First-principles data

1. Dion–Jacobson layered perovskite RbSr$_{2}$Ta$_{3}$O$_{10}$: r2SCAN with spin–orbit coupling valence-band spin splitting 0.00 meV, valence-band spin-splitting coefficient α 0.00 eV Å, spin splitting Δ$_{CB}$ 0.00 meV, conduction-band spin-splitting constant α 0.00 eV Å
2. Li$_{10}$N$_{3}$I (space group P$\bar{6}$m2): r2SCAN with spin–orbit coupling valence-band spin splitting 9 meV, spin splitting Δ$_{CB}$ 0.00 meV
3. TlAgZrF$_{6}$ (space group P312): r2SCAN with spin–orbit coupling valence-band spin splitting 49 meV, spin splitting Δ$_{CB}$ 0.00 meV, conduction-band spin-splitting constant α 0.07 eV Å
4. C$_{12}$H$_{22}$BN (space group P2$_{1}$): r2SCAN with spin–orbit coupling valence-band spin splitting 0.00 meV, spin splitting Δ$_{CB}$ 0.00 meV
5. YSbI$_{6}$ (space group C2): r2SCAN with spin–orbit coupling valence-band spin splitting 120 meV, spin splitting Δ$_{CB}$ 49 meV, conduction-band spin-splitting constant α 0.29 eV Å
6. CsBiGeTe3 (space group P21/m): r2SCAN with spin–orbit coupling valence-band spin splitting 0.00 meV, valence-band spin-splitting coefficient α 0.00 eV Å, spin splitting Δ$_{CB}$ 0.00 meV, conduction-band spin-splitting constant α 0.00 eV Å
7. ordered CsLaTe$_{1.5}$S$_{0.5}$ (space group P3m1): r2SCAN with spin–orbit coupling valence-band spin splitting 0.00 meV, spin splitting Δ$_{CB}$ 0.00 meV
8. Ba$_{2}$SbO$_{2}$SBr (space group P2$_{1}$/m): r2SCAN with spin–orbit coupling valence-band spin splitting 0.00 meV, valence-band spin-splitting coefficient α 0.00 eV Å, spin splitting Δ$_{CB}$ 0.00 meV, conduction-band spin-splitting constant α 0.00 eV Å
9. C$_{6}$H$_{6}$BiCl$_{4}$N$_{3}$ (space group P$\bar{1}$): r2SCAN with spin–orbit coupling valence-band spin splitting 0.00 meV, valence-band spin-splitting coefficient α 0.00 eV Å, spin splitting Δ$_{CB}$ 0.00 meV, conduction-band spin-splitting constant α 0.00 eV Å
10. Ga$_{4}$SiSe$_{7}$ (space group Pc): r2SCAN with spin–orbit coupling valence-band spin splitting 2 meV, spin splitting Δ$_{CB}$ 0.00 meV, conduction-band spin-splitting constant α 0.16 eV Å
11. Cs$_{2}$SiH$_{4}$F$_{2}$ (space group C2/m): r2SCAN with spin–orbit coupling valence-band spin splitting 0.00 meV, valence-band spin-splitting coefficient α 0.00 eV Å, spin splitting Δ$_{CB}$ 0.00 meV, conduction-band spin-splitting constant α 0.00 eV Å
12. KIn2Sn2Br7 (space group Imm2): r2SCAN with spin–orbit coupling valence-band spin splitting 40 meV, valence-band spin-splitting coefficient α 0.24 eV Å, spin splitting Δ$_{CB}$ 240 meV
13. K$_{2}$AgYCl$_{6}$ (space group P2$_{1}$/c): r2SCAN with spin–orbit coupling valence-band spin splitting 0.00 meV, valence-band spin-splitting coefficient α 0.00 eV Å, spin splitting Δ$_{CB}$ 0.00 meV, conduction-band spin-splitting constant α 0.00 eV Å
14. IrSeCl (space group P3m1): r2SCAN with spin–orbit coupling valence-band spin splitting 340 meV, spin splitting Δ$_{CB}$ 330 meV
15. Y2NCl3 (space group Pbcn): r2SCAN with spin–orbit coupling valence-band spin splitting 0.00 meV, valence-band spin-splitting coefficient α 0.00 eV Å, spin splitting Δ$_{CB}$ 0.00 meV, conduction-band spin-splitting constant α 0.00 eV Å
16. boron oxide (B$_{2}$O$_{3}$) (space group R$\bar{3}$c): r2SCAN with spin–orbit coupling valence-band spin splitting 0.00 meV, valence-band spin-splitting coefficient α 0.00 eV Å, spin splitting Δ$_{CB}$ 0.00 meV, conduction-band spin-splitting constant α 0.00 eV Å
17. CdCN2 (space group R-3m): r2SCAN with spin–orbit coupling valence-band spin splitting 0.00 meV, valence-band spin-splitting coefficient α 0.00 eV Å, spin splitting Δ$_{CB}$ 0.00 meV, conduction-band spin-splitting constant α 0.00 eV Å
18. K$_{2}$Mg$_{2}$InCl$_{7}$ (space group I4/mmm): r2SCAN with spin–orbit coupling valence-band spin splitting 0.00 meV, valence-band spin-splitting coefficient α 0.00 eV Å, spin splitting Δ$_{CB}$ 0.00 meV, conduction-band spin-splitting constant α 0.00 eV Å
19. (N$_{2}$H$_{5}$)$_{4}$(P$_{4}$O$_{12}$) (space group P$\bar{1}$): r2SCAN with spin–orbit coupling valence-band spin splitting 0.00 meV, valence-band spin-splitting coefficient α 0.00 eV Å, spin splitting Δ$_{CB}$ 0.00 meV, conduction-band spin-splitting constant α 0.00 eV Å
20. C$_{4}$H$_{7}$LiO$_{6}$ (space group P2$_{1}$/c): r2SCAN with spin–orbit coupling valence-band spin splitting 0.00 meV, valence-band spin-splitting coefficient α 0.00 eV Å, spin splitting Δ$_{CB}$ 0.00 meV, conduction-band spin-splitting constant α 0.00 eV Å
21. ordered AcGa$_{0.5}$Al$_{0.5}$O$_{3}$ (space group Fm$\bar{3}$m): r2SCAN with spin–orbit coupling valence-band spin splitting 0.00 meV, valence-band spin-splitting coefficient α 0.00 eV Å, spin splitting Δ$_{CB}$ 0.00 meV, conduction-band spin-splitting constant α 0.00 eV Å
22. C$_{4}$H$_{10}$ClN (space group Pnma): r2SCAN with spin–orbit coupling valence-band spin splitting 0.00 meV, valence-band spin-splitting coefficient α 0.00 eV Å, spin splitting Δ$_{CB}$ 0.00 meV, conduction-band spin-splitting constant α 0.00 eV Å
23. diindium pentatelluride(II): r2SCAN with spin–orbit coupling valence-band spin splitting 0.00 meV, valence-band spin-splitting coefficient α 0.00 eV Å, spin splitting Δ$_{CB}$ 0.00 meV, conduction-band spin-splitting constant α 0.00 eV Å
24. RbAsP2O8 (space group P-3): r2SCAN with spin–orbit coupling valence-band spin splitting 0.00 meV, valence-band spin-splitting coefficient α 0.00 eV Å, spin splitting Δ$_{CB}$ 0.00 meV, conduction-band spin-splitting constant α 0.00 eV Å